Q: What does r2SCAN+rVV10 give for a (111) slab of Cu3Au-type Mn3Sb (6.5 Å thick layer)?
A: The E_surf is 1.11 J m-2.

Task: estimate the DFT-PBEsol result for a (11-20) slab of Mo2N4TiV (P-6m2, #187) (4.2 Å thick layer).
Answer: E_surf 2.96 J m-2